DFT results

At the RPBE level, a (201) slab of palladium boride Pd5B2 (No. 15) shows a surface energy of 1.27 J m-2.

According to r²SCAN, a (010) slab of intermetallic ScReAl (No. 63) has a surface energy of 1.85 J m-2.

According to r²SCAN, a (301) slab of intermetallic SrAg9Ga2 (No. 141) has a surface energy of 0.91 J m-2.

At the r²SCAN+rVV10 level, a (010) slab of indium selenide InSe3 (No. 1) shows a surface energy of 0.16 J m-2.